Simulation summary

Calculations on dolomite-type MgSn(BO3)2 with r2SCAN's harmonic phonons, and in part a learned potential's expansion of a structure that it relaxed and DFT didn't yield a zero-point renormalization of the band gap (r2SCAN phonons) of -804 meV, a ΔEg(300 K) vs. the clamped-nuclei gap (r²SCAN phonons) of -966 meV and a band gap temperature coefficient near 300 K (r2SCAN phonons) of -1.061 meV/K.

With r2SCAN's harmonic phonons, and in part a learned potential's expansion of a structure that it relaxed and DFT didn't, we obtain for zirconium silicate (ZrSiO4) in I4_1/amd, no. 141 a zero-point renormalization of the band gap (r2SCAN phonons) of -665 meV, a ΔEg(300 K) vs. the clamped-nuclei gap (r²SCAN phonons) of -746 meV and a band gap temperature coefficient near 300 K (r2SCAN phonons) of -0.595 meV/K.

With r2SCAN's harmonic phonons, and in part a learned potential's expansion of a structure that it relaxed and DFT didn't, we obtain for SbO(PO4) in C2/c, no. 15 a zero-point renormalization of the band gap (r2SCAN phonons) of -678 meV, a ΔEg(300 K) vs. the clamped-nuclei gap (r²SCAN phonons) of -842 meV and a band gap temperature coefficient near 300 K (r2SCAN phonons) of -1.010 meV/K.

With r2SCAN's harmonic phonons, and in part a learned potential's expansion of a structure that it relaxed and DFT didn't, we obtain for Ca2Si5N8 in Cc, no. 9 a zero-point renormalization of the band gap (r2SCAN phonons) of -477 meV, a ΔEg(300 K) vs. the clamped-nuclei gap (r²SCAN phonons) of -567 meV and a band gap temperature coefficient near 300 K (r2SCAN phonons) of -0.545 meV/K.